DFT results

formula, space group, system, method, remark, computed E_gap [eV], observed
KYTe2, R-3m, -, hybrid DFT (HSE06), -, 2.04, -
Ta5Cu4Ge4, I4/m, -, hybrid DFT (HSE06), -, 0.00, -
BiTeS, C2/m, "(010) facet, 4.3 Å film", DFT (r2SCAN), -, 0.55, -
SrCaAg2As2, P-3m1, -, hybrid DFT (HSE06), -, 0.37, -
CuAuZr, -, "(100) surface slab, about 8 Å thick, with Pt for the outermost Au", DFT (r2SCAN), -, 0.00, -
Sr2Au, Pnnm, "(001) surface, 11.2 Å film", r2SCAN+SOC, -, 0.00, -
TiNbMo2N4, P-6m2, "(11-20) surface, 7.1 Å film", HISS, -, 0.00, -
BaPtZn3, I4mm, -, hybrid DFT (HSE06), -, 0.00, -
Sn₄Pd, P4/nbm, "(100) facet, 12.9 Å film", HISS, -, 0.00, -
Ga₂La₃Ge₄, C2/m, "(110) facet, 12.0 Å film", DFT-PBEsol, -, 0.00, -
GaHg₂CsSe₄, -, "(001) surface slab, about 9 Å thick (on the ordered crystal's own axes), with Cd for the outermost Hg", hybrid DFT (HSE06), -, 2.61, -
AlZn, P4/nmm, "(100) facet, 7.0 Å film", HISS, -, 0.00, -
RhAsP, P2₁, "(100) facet, 16.2 Å film", hybrid DFT (HSE06), -, 0.28, -
BiSb₇, R3m, -, hybrid DFT (HSE06), -, 0.00, -
VSi₂O₆, C2/c, "(001) facet, 5.0 Å film", HSE12s, -, 3.69, -
BaHOBr, Pnma, -, hybrid DFT (HSE06), -, 5.69, -
Ga₂InAs₃, C222₁, -, HISS, -, 1.25, -
Ca₂SrBaSb₂O, Imm2, -, hybrid DFT (HSE06), -, 1.35, -
RuPS, P2₁/c, "(001) facet, 10.8 Å film", hybrid DFT (HSE06), -, 0.87, -
InZnZr₂, Pmmm, "(110) facet, 9.9 Å film", DFT-PBEsol, -, 0.00, -
W₂Ti₂C₃, C2/m, "(001) facet, 5.1 Å film", HISS, -, 0.00, -
SnIn₂Ti₅, I4/mmm, "(100) facet, 4.1 Å film", hybrid DFT (HSE06), -, 0.00, -
Ga₂Au, -, "(111) surface slab, about 10 Å thick, with Sb for the outermost Ga", DFT-PBEsol, -, 0.00, -
Ag₄SrGe₂, Cmmm, "(100) facet, 11.0 Å film", hybrid DFT (HSE06), -, 0.00, -
InZnCsP₂, C2/m, "(010) facet, 8.3 Å film", HISS+SOC, -, 1.52, -
ZnMg₂N₂, I4/mmm, "(110) facet, 11.1 Å film", HSE03, -, 1.61, -
ZrLaAs, P4/nmm, -, hybrid DFT (HSE06), -, 0.00, -
TiScN, Pnma, -, optB86b-vdW, -, 0.00, -
KHSe, Cc, -, hybrid DFT (HSE06), -, 3.63, -
TaTi₂Si₆, C222, "(001) facet, 13.1 Å film", HSE03, -, 0.00, -
MoCo₅Si₄, P4/mmm, -, DFT (r2SCAN), -, 0.00, -
ordered Si₀.₅Ge₀.₅, C2/m, "(001) facet, 13.4 Å film, hydrogen-capped", HSE06@PBE, doubtful: the cell's symmetry or starting geometry may have kept it from a lower structure, 1.61, "Si0.5Ge0.5 (alloy, amorphous): optical gap 1.45 eV (film, hydrogenated a-Si,Ge:H, about 50 at.% Ge, glow discharge, Tauc plot)"